Simulation summary

Within MACE-MPA-0 (machine-learned potential), Au3Ag3Sn2 [P-6m2] is found to have a formation energy from the elements of -0.06 eV atom⁻¹.